Computed values

[r²SCAN on HSE06 geometries] GaN, scandium–calcium defect pair (Sc(Ga)–Ca(Ga)), charge +1, spin 1, about Cs symmetry, nucleus: Ga with 4 N at 1.93 to 1.95 Å, 4.66 Å from the atom with the most spin, mean of 2 alike: net spin on the atom (in its Voronoi cell) = 0.003 electrons
[HSE06] HfZrO4 [Pc], Ta on Hf's site next to interstitial H, an ordered alloy, in its lowest form at each charge (remark: the supercell may bias an open shell's anisotropy; a charge isn't stable at this strain; not checked against measurements): transition level above the valence band top at +2% biaxial strain in the (001) plane (0/-1) = 4.826 eV
[BEEF-vdW on rev-vdW-DF2 geometries] pristine (0001) facet of Ti, ordered monolayer of the amine C10H6F17N (R-NH2 → RNH2*, R = 1H,1H,2H,2H-perfluorodecyl), coverage 3.37 molecules nm⁻², 1 per surface cell (remark: not checked against measurements; r2SCAN+rVV10's magnetism here may be an artefact): work function of the uncoated surface = 4.53 eV
[r²SCAN+rVV10] bare (110)-oriented InAs substrate, etch step *AsH + HF(g) → F (on 1 In) + *AsH-H (HF splitting its H-F bond; once the site has reacted with 1 HF), computational cell spanning 1.57 nm² in the surface plane (remark: its k-points omit Γ, so the gap may be too wide): highest occupied level of the slab (before the step, relative to vacuum) = -5.65 eV, lowest unoccupied level of the slab (before the step, relative to vacuum) = -3.93 eV
[r²SCAN] beta-Ga2O3, vacancy–calcium defect pair (V(O)–Ca(Ga)), O site: 3-fold Ga coordination, mean distance 1.91 Å, Ga site: 6-fold O coordination, mean distance 2.00 Å, net moment 0 μB (q = +1) and 1 μB (q = 0) (remark: one charge is never the lowest (negative U); such energies were too low in their lab check): vertical photoionization energy (electron release from charge 0) = 2.39 eV
[HSE06] N on O's site near the interface of monoclinic HfO2(001) on amorphous SiO2, 0.5 Å into the monoclinic HfO2 from interface 2, at a site bonded to 2 Hf + 1 Si (remark: one site in one model; involves a charge at which the stack's own anions bond to each other; this method missed its lab check): transition level above valence band of amorphous SiO2 (+1/0) = 1.66 eV, transition level below conduction band of amorphous SiO2 (+1/0) = 5.82 eV
[G0W0@r²SCAN + r²SCAN relaxation energies] cubic Y2O3 [Ia-3], interstitial Co (remark: a lower state may be missing; less sure for a partly filled d or f shell; a charge may not be stable; the carriers may be the host's own; the host's gap may be too narrow; not converged with the cell's size; not checked against measurements): transition level above valence band (-1/-2) = 6.01 eV
[ωB97X-D3(BJ)] intermediate of the gas-phase protolysis Ru(CH3)Cp(CO)2 + CH3OH → Ru(CH3O)Cp(CO)2 + CH4, singlet, in which the incoming O or N is bound to a CO's carbon: entropy at 298 K and 1 bar relative to the separated reactants = -152.6 J/(mol K), C-O distance (additional bond between the two reactants) = 1.38 Å, C-O Mayer bond order (additional bond between the two reactants) = 0.91, total Hirshfeld charge on the first reactant's atoms = -0.01 e
[r²SCAN + harmonic transition-state theory] AlCV2 [#194], B(i) migration, fast-diffusion direction, parallel to the (001) plane (remark: not checked against measurements; most of the impurity would be trapped at vacancies, so a measured diffusivity would be lower): log10 of the diffusivity in m²/s (100 °C) = -17.5, log10 of the diffusivity in m²/s (400 °C) = -12.7, log10 of the diffusivity in m²/s (800 °C) = -10.5, activation energy of diffusion (Arrhenius slope at 400 °C) = 0.79 eV, log10 of the diffusion prefactor D0 in m²/s (400 °C) = -6.8
[rev-vdW-DF2//r²SCAN+rVV10] clean anatase TiO2(001), etch step HCl(g) → Cl (on 1 Ti) + H (on 1 O), with the surface's Ti-O parted (HCl splitting its H-Cl bond, starting over Ti and O), simulation cell with a 1.28 nm² cross-section parallel to the surface (remark: not checked against measurements; the surface is metastable, as it has a lower form): reaction energy (from the separated reactants to the product) = -1.98 eV
[RPBE on rescaled r²SCAN geometries] Al2Cu [#140], suspended (110)-oriented film, 3.11 nm in thickness,, 29 atomic planes, both surfaces truncated at the Al plane 1.35 Å above the next Al plane, ordered array of 4.9 F adatoms per nm² on the upper surface (remark: this method missed its lab check on elements' work functions): work function (mean of the top and bottom faces) = 4.25 eV
[PBEsol (partly with r²SCAN force constants) + T-matrix and Boltzmann transport] Ge, substitutional sulfur impurity (S(Ge)), charge +2, defect conc. 1E20 cm-3, w/o free-carrier scattering (remark: the same calculation in r2SCAN missed its lab check on dopants that give free carriers; from a small supercell, whose images affect the defect strongly; the host's gap nearly or wholly closes in this functional; the force constants are rough; sensitive to a small gap between the defect's levels): lattice thermal conductivity at 300 K (free paths limited by boundaries to 20 nm) = 6.28 W/(m K), lattice thermal conductivity at 300 K (free paths limited by boundaries to 100 nm) = 12.5 W/(m K), lattice thermal conductivity at 300 K (free paths limited by boundaries to 1000 nm) = 22.6 W/(m K)
[r²SCAN] an extra Ni atom in amorphous silicon oxycarbide with 9% C and no H, charge -1, mean over cells' lowest sites (remark: the glass is a bond-switching model): Bader charge of Ni = 0.32 e, net spin moment = 1 μB
[r²SCAN] a Si dangling bond (backed by three O) near the interface of SiO2 on Si0.75Ge0.25(001) strained to Si, 3.6 Å into the amorphous SiO2 from interface 2, total charge +1, reaction: Si-H → bare Si + H on a nearby anion (remark: one path at one site in one model; a carrier stays in the bands, so the reacting atoms have another charge; only H's modes are counted; the same calculation in HSE06 missed its lab check): zero-point correction to the forward barrier (with hydrogen) = -0.080 eV, zero-point correction to the forward barrier (with deuterium) = -0.057 eV, zero-point correction to the reverse barrier (with hydrogen) = -0.144 eV, zero-point correction to the reverse barrier (with deuterium) = -0.102 eV, zero-point correction to the reaction energy (with hydrogen) = 0.064 eV, zero-point correction to the reaction energy (with deuterium) = 0.045 eV
[RPBE//rev-vdW-DF2] reaction IrCp(CO)2* → IrCp(CO)* + CO* on Ir(211) precovered with 7.7 O per nm², 1.82 nm² of surface per periodic cell: energy of the transition state relative to the gas-phase reactant = 0.97 eV, energy of the transition state less that on the clean surface, both relative to the gas = 3.58 eV
[HSE06] rutile O2Sn [#136], interstitial oxygen (O(i)), net magnetization 1 μB (q = +1), 0 μB (q = 0) (remark: such energies were too low in their lab check): vertical emission energy if radiative (electron capture at charge +1) = 0.23 eV, vertical photoionization energy (hole release from charge +1) = 2.63 eV